According to r²SCAN, YAu₂ (I4/mmm) has a mean interband ε2 from 800 to 2500 nm of 13.

According to r²SCAN, SrGaSiH (P3m1) has a mean Bader charge (Sr) of 1.42 e, a mean Bader charge (Ga) of 0.15 e, a mean Bader charge (Si) of -0.96 e and a mean Bader charge (H) of -0.61 e.